- Au4InBiSb2 (space group I4/mmm), Ag substituting for Bi, 1 in 4: DFT (PBEsol) (remark: doubtful) substitution energy 0.7 eV